crystal, symmetry, method, result
SrPd3AgAu, P-6m2, r2SCAN, R(450 nm) 54 %; R(550 nm) 58 %; R(633 nm) 57 %; R(650 nm) 57 %
monoclinic Sr2OClF, No. 12, r2SCAN, effective mass m_n* for electrons 12° away from the a axis 0.45 m_0; effective electron mass in the b direction 0.51 m_0; electron effective mass along a direction 12° from the reciprocal axis c* 0.55 m_0
rhombohedral Ba2PAt, No. 166, r²SCAN+rVV10, distance to the convex hull 0.0 meV/atom; ρ 5.21 g/cc; spin-orbit-corrected formation energy per atom -1.555 eV per atom
tetragonal OsMnNa2O6, No. 87, r²SCAN+U, hyperbolic spectral bandwidth Δ(ħω) 0.00 eV; average imaginary part of the interband relative permittivity (800–2500 nm) 2.5
monoclinic Al2Au3Pd4, No. 12, r2SCAN, mean Bader basin volume V_Bader of Pd 17.5 Å^3; mean Bader basin volume V_Bader of Au 18.7 Å^3; mean Bader basin volume V_Bader of Al 7.1 Å^3
tetragonal SnNbRh2, No. 139, r2SCAN, E_form -0.50 eV per atom
tetragonal MoYBa2O6, No. 139, r²SCAN+U, energy separation to the next valence band of the same spin 0.16 eV
trigonal IrPtMnO6, No. 163, HSE06, theoretical bandgap E_g for a single spin orientation 3.84 eV
Ag2ZnGa8, C2/m, r2SCAN, interband imaginary permittivity ε″ at 0.5 eV 134; interband imaginary permittivity ε″ at 0.75 eV 93; interband imaginary permittivity ε″ at 1 eV 69; interband imaginary permittivity ε″ at 1.25 eV 50; interband imaginary permittivity ε″ at 1.5 eV 42; interband imaginary permittivity ε″ at 2 eV 29
rhombohedral Sn4AgIr2, No. 166, r2SCAN, hyperbolic spectral bandwidth Δ(ħω) 0.00 eV; average imaginary part of the interband relative permittivity (800–2500 nm) 30
hexagonal SnCaBa, No. 189, r2SCAN, lightness (L*) 75; a* (CIELAB colour) 1; b* 9; chroma in the CIE L*a*b* colour space 9
monoclinic SrTe3O8, No. 15, r2SCAN, nearest-neighbour Te–O distance 1.87 Å; nearest-neighbour Sr–O distance 2.49 Å
tetragonal BiMgK, No. 129, r²SCAN+rVV10 shifted to the HSE06 gap, "theoretical E_onset − E_g 0.08 eV; lowest photon energy with direct absorption coefficient α_dir ≥ 10 μm⁻¹ 2.23 eV; 589 nm absorption coefficient due to k-conserving transitions 7.2 per μm; ideal solar cell efficiency η (thickness L = 0.5 μm, direct absorption) 28.6 %"
tetragonal Pt5NbMg4, No. 123, r2SCAN, elastic stiffness constant C11 270 GPa; elastic stiffness constant C12 69.3 GPa; elastic stiffness constant C13 124 GPa; elastic stiffness constant C33 193 GPa; elastic stiffness constant C44 94.8 GPa; elastic stiffness constant C66 61.4 GPa
rhombohedral Co3CaSi7, No. 167, r2SCAN, modulus of rigidity 101 GPa; elastic modulus (E) 248 GPa; Poisson ratio 0.23; ρ 4.73 g/cc; bulk modulus (K) 153 GPa; A_U 0.18
monoclinic CoLaN3, No. 12, r2SCAN, elastic stiffness constant C11 152 GPa; elastic stiffness constant C12 52.7 GPa; elastic stiffness constant C13 35.7 GPa; elastic stiffness constant C22 105 GPa; elastic stiffness constant C23 62.7 GPa; elastic stiffness constant C33 189 GPa
AcZr2F11, Ibam, r2SCAN, theoretical minimum vertical band gap in the presence of SOC 6.76 eV
C12H14CoLiN10O2, C2/c, r²SCAN+rVV10, V/N 11.2 A^3/atom
Zr2Ir3Al, P63/mmc, r2SCAN, R(450 nm) 51 %; R(550 nm) 54 %; R(633 nm) 57 %; R(650 nm) 59 %
orthorhombic Hf3P2, No. 62, r2SCAN, number of electrons in occupied 5d states per Hf atom 3.2; band center ε_5d − E_F of occupied Hf states -2.87 eV; number of electrons in occupied 3p states per P atom 3.7; band center ε_3p − E_F of occupied P states -4.45 eV
C2H7N9O3, P-1, r²SCAN+rVV10, V/N 8.7 A^3/atom
cubic UPa3K4O12, No. 229, r²SCAN shifted to the HSE06 gap, "lowest photon energy with direct absorption coefficient α_dir ≥ 10 μm⁻¹ 6.20 eV; 589 nm absorption coefficient due to k-conserving transitions 0.00 per μm; ideal solar cell efficiency η (thickness L = 0.5 μm, direct absorption) 0.0 %"
ZrAl2Si, I-4m2, r2SCAN, volume-normalised absorption cross-section of a small spherical particle in water over 400–700 nm 6.5 μm²/μm³; volume-normalised absorption cross-section of a small spherical particle in water over 700–1350 nm 2.9 μm²/μm³
rhombohedral AlAu4P10, No. 160, r2SCAN, unscreened free-carrier plasma energy ħω_p 1.83 eV; lowest of the three principal unscreened plasma energies 0.81 eV; lowest volume plasmon energy E_p 18.20 eV; opaque-surface solar absorptance α_sol 62 %; luminous transmittance of a 10 nm thick film 37 %; hyperbolic spectral bandwidth Δ(ħω) 0.00 eV